Simulation summary

- diamond-cubic Ge (space group Fd-3m), interstitial Zn, neutral, 1e20 defects/cm³: PBEsol (partly with r2SCAN force constants) + T-matrix and Boltzmann transport (remark: the same calculation in r2SCAN missed its lab check; from a small supercell, whose images affect the defect strongly; the host's gap nearly or wholly closes in this functional; sensitive to a small gap between the defect's levels) lattice thermal conductivity at 200 K 44.8 W/(m K), lattice thermal conductivity at 400 K 24.5 W/(m K), lattice thermal conductivity at 600 K 16.7 W/(m K)
- gas-phase reaction Ti(NiPr2)(OMe)3 → Ti(OMe)3 + NiPr2: PBE0-D3(BJ) Ti-N distance to the leaving ligand in the reactant 1.883 Å, total Wiberg-Mayer bond order to the leaving ligand 1.01, relaxed force constant of the bond that breaks 325 N/m, Bader charge on the leaving ligand in the reactant -0.46 e, electronic dissociation energy to unrelaxed fragments 358 kJ/mol
- CO adlayer on the Mo/Si-terminated (110) surface of tetragonal MoSi2, 1.25 nm² of surface per periodic cell: optB88-vdW//rev-vdW-DF2 (remark: not checked against measurements; a forced packing, past saturation) mean adsorption energy per adsorbate (negative if bound) (12.0 per nm²) -1.07 eV, mean adsorption energy per adsorbate (negative if bound) (13.6 per nm²) -0.86 eV, mean adsorption energy per adsorbate (negative if bound) (16.8 per nm²) -0.51 eV
- bare Cu(111), ordered monolayer of the thiol C4H10S (R-SH → RS* + ½ H2, R = butyl), 3.64 molecules per nm², 1 per cell: optB88-vdW on rev-vdW-DF2 geometries (remark: this kind of calculation missed its lab check; without the metal adatoms that real thiolates bind; such changes were mostly too negative; noisy by about 0.05 eV) change in work function on coating -0.95 eV
- a-InGaZnO4 at a low density of 5.53 g/cm³, Zn atom (neighbours O at 1.91, 1.92 and 1.98 Å; H at 1.75 Å; nearest metal Zn at 3.09 Å; 1.75 Å from the defect) at interstitial H (charge 0; as H on metal; nearest metals Zn at 1.7 Å, Zn at 1.8 Å, Ga at 3.1 Å, Zn at 3.4 Å and Ga at 3.6 Å): DFT (r2SCAN) (remark: a learned potential made the glass; the structure isn't a minimum in HSE06; the isotropic part lacks core polarization; this form is never the stable one in HSE06) isotropic ⁶⁷Zn hyperfine coupling -25.8 MHz, principal ⁶⁷Zn hyperfine value (smallest in size) -8.9 MHz, principal ⁶⁷Zn hyperfine value (middle in size) -28.5 MHz, principal ⁶⁷Zn hyperfine value (largest in size) -39.9 MHz
- molybdenum phosphide (space group P-6m2, #187), Cu diffusing by the vacancy mechanism, replacing phosphorus, with a phosphorus-site vacancy as its partner: optB86b-vdW on r2SCAN geometries (remark: the same calculation in r2SCAN missed its lab check) activation energy of diffusion at a fixed vacancy concentration 1.92 eV
- BHOC(CH3)(CHC(CH3)(O)) adsorbate on Rh(111): rev-vdW-DF2 longest O-C bond length within the adsorbate 1.42 Å, longest C-C bond length within the adsorbate 1.51 Å
- (101) face of low cristobalite (SiO2) bearing 4.9 F atoms per nm², etch step (*O)3SiF + HF(g) + HF(g) → (*O)2SiF2 + *OH + HF(g) (HF breaking the Si-O back bond, with a second HF as the proton's relay), computational cell spanning 1.63 nm² in the surface plane: HSE06-D3(BJ)//r2SCAN+rVV10 (remark: not checked against measurements) co-adsorption energy of both molecules before reaction (negative if bound) -0.60 eV, reaction energy (from the separated reactants to the separated products) 0.19 eV, reaction energy (from the separated reactants to the separated products, at the best site found) -0.25 eV, reaction energy (from the separated reactants to the adsorbed products, before desorption) -0.11 eV
- OH-terminated amorphous HfO2 (6.7 OH nm⁻²), surface Hf atom (bonded to 7 O, and to F of the adsorbate; 4.4 Å below the adsorbate-free surface's top heavy atom; one of 2 alike) beside reacted XeF2 (split into Xe (with no bond to the surface) and 2 × F (on Hf)), adsorbate coverage of 0.84 per nm²: HSE06 ΔSCF on r2SCAN+rVV10 geometries (remark: its lab check passed, but had no case like this; one small patch, and a learned potential made the glass; other products may be lower; less sure for a transition metal in a compound) core-level Hf 4f7/2 binding-energy shift (relative to the substrate's own line) 0.11 eV
- aqueous equilibrium H2P2O7²⁻ ⇌ HP2O7³⁻ + H⁺, ligand, in any protonation state: pyrophosphate: PBE0-D3(BJ)/SMD//B3LYP-D4 with 12 explicit outer waters (remark: the method's mean absolute error on like measurements is 1.6 log units) pKa at 25 °C 5.9
- GaN(10-10), with one NH2 on each top Ga and one H on each top N, etch step *Ga + *NH2 + HF(g) → *Ga-F + NH3(g) (HF turning NH2 into NH3), 0.99 nm² cell: RPBE//r2SCAN+rVV10 (remark: not checked against measurements) adsorption energy before reaction (negative if bound) -0.28 eV, reaction energy (from the separated reactants to the separated products) -1.08 eV, reaction energy (from the separated reactants to the adsorbed products, before desorption) -1.09 eV, desorption energy of the gaseous product 0.01 eV
- tantalum nitride (space group P-62m, #189), one F atom captured by the Ta monovacancy, lowest in energy of the symmetry-distinct Ta sites: DFT (r2SCAN) (remark: not checked against measurements) log10 of the vacancies per host atom needed to trap half of the F (100 °C) -26.6, log10 of the vacancies per host atom needed to trap half of the F (400 °C) -15.1, log10 of the vacancies per host atom needed to trap half of the F (800 °C) -9.8
- single adatom of Ru on W(110) with one quarter of its top-layer sites taken by Pb: transition-state theory on RPBE with r2SCAN+rVV10's prefactor (remark: not checked against measurements; the adatom is metastable, as it's lower once it enters or rearranges the surface; the added element's arrangement is assumed; the prefactor is assumed, and may be tenfold off) rate per path of exchange with a surface atom (25 °C) 2.9e-07 s⁻¹, rate per path of exchange with a surface atom (100 °C) 0.0016 s⁻¹, rate per path of exchange with a surface atom (250 °C) 32 s⁻¹, rate per path of exchange with a surface atom (400 °C) 7500 s⁻¹
- F-43m phase of InAs with Si-for-As substitution at 6.25% of the As positions (doping level 1.1×10²¹ cm⁻³), periodically repeated neutral impurities, r2SCAN+rVV10 lattice of the pure host: DFT (r2SCAN) (remark: not checked against measurements) change from spin-orbit coupling in the Fermi level's depth in the band (undoped host with as many holes in rigid bands) 0.102 eV
- AlSb (space group F-43m), C on Sb's site, charge -1, no free-carrier scattering, 1e20 defects/cm³: HSE06 (partly with r2SCAN force constants) + T-matrix and Boltzmann transport (remark: the same calculation in r2SCAN missed its lab check on dopants that give free carriers; the defect's scattering is probably a little low) lattice thermal conductivity at 300 K (with only the defect's force-constant change) 32.9 W/(m K)
- NiCp2 adsorbed on bare NiSi(010), in the setting Pnma, whose b is the shortest axis, not dissociated, surface concentration 0.89E14 cm-2: r2SCAN+rVV10 (remark: partly dissociated, with a bond stretched by over 18%; the thin slab distorts; the surface is metastable, as it has a lower form) net Bader charge on the adsorbate -1.20 e, work function change on adsorption -0.57 eV, magnitude of the adsorbate's Hirshfeld spin moment 0.00 μB
- the reaction Al(CH3)* → Al* + CH3* on Mo(110): harmonic transition-state theory on optB88-vdW//rev-vdW-DF2 (remark: the same calculation in rev-vdW-DF2 missed its lab check on barriers; the saddle is mainly another motion than the bond's breaking) log10 of the forward rate constant in s⁻¹ (200 °C) 3.9, log10 of the forward rate constant in s⁻¹ (300 °C) 5.2, log10 of the forward rate constant in s⁻¹ (400 °C) 6.1, log10 of the backward rate constant in s⁻¹ (300 °C, per site at unit coverages) 6.4
- an O vacancy with added 2 H near the interface of amorphous HfO2 on amorphous InGaZn4O7, 1.8 Å into the amorphous HfO2 from interface 1: TASK (remark: one site in one model; the passivant doesn't stay bonded at the defect; the same calculation in HSE06 missed its lab check) transition level above valence band of amorphous InGaZn4O7 (+4/+2) 2.20 eV
- amorphous Al2O3 with 7.2 OH per nm², reaction O-H* + PH3 → O-PH2* + H2, 1.11 nm² cell: r2SCAN+rVV10 (remark: one patch of a glass that a learned potential made; other bonds change too; the slab has a lower form) H-H distance at the transition state (a bond that the reaction forms) 1.23 Å, P-O distance at the transition state (a bond that the reaction forms) 1.78 Å, O-H distance at the transition state (a bond that the reaction breaks) 1.09 Å, P-H distance at the transition state (a bond that the reaction breaks) 1.83 Å, lower bound on the transition state's imaginary frequency 1037 cm-1
- the reaction Nb(CH3O)3* → Nb(CH3O)2* + CH3O* on Si-terminated NbSi2(10-12): optB88-vdW//rev-vdW-DF2 (remark: this method puts whole depositions too far uphill) reaction energy (each species adsorbed separately) -0.39 eV
- Ta3Ni2Si (space group Fd-3m, #227), r2SCAN-relaxed structure: LAK + Boltzmann transport with a constant mean free path (remark: not checked against measurements) transverse orbital magnetoresistance Δρ/ρ (averaged over three axes, with field times mean free path at 100 T nm) 6.4 %, transverse orbital magnetoresistance Δρ/ρ (averaged over three axes, with field times mean free path at 1000 T nm) 120 %, longitudinal orbital magnetoresistance Δρ/ρ (averaged over three axes, with field times mean free path at 100 T nm) 3.2 %, longitudinal orbital magnetoresistance Δρ/ρ (averaged over three axes, with field times mean free path at 1000 T nm) 32 %
- Ta(CH3)3Cl2 + BH3 → TaH(CH3)2Cl2 + BH2CH3 (gas-phase ligand exchange): ωB97X-D3(BJ) reaction entropy at 298 K and 1 bar 28.6 J/(mol K), zero-point contribution to the reaction enthalpy 4.0 kJ/mol
- Hf0.5Zr0.5O2 on SiO2 (both amorphous), Hf atom (bonded to 6 O at 1.95 to 2.18 Å; 0.2 Å into the amorphous Hf0.5Zr0.5O2 from the interface) in a stack: HSE06 ΔSCF (remark: atoms' shifts narrowly missed their lab check; one small model of the interface; the frozen core made Hf's shifts 21% too large in test molecules) core-level Hf 4f binding-energy shift (relative to the mean line inside the amorphous Hf0.5Zr0.5O2) -0.09 eV
- amorphous mixed oxide of indium, gallium and zinc in the atomic proportions 5:1:6, O atom (bonded to 2 In, 1 Ga and 1 Zn; 3.26 Å from the defect) at an O vacancy (charge 0; the missing O was bonded to 2 In and 1 Ga; nearest metals Ga at 1.5 Å, In at 1.8 Å, Zn at 3.2 Å, In at 3.3 Å and Zn at 3.4 Å): LAK on r2SCAN geometries (remark: such values missed their lab check; a learned potential made the glass; includes a lasting rearrangement of the glass) quadrupole coupling C_Q of ¹⁷O 3.53 MHz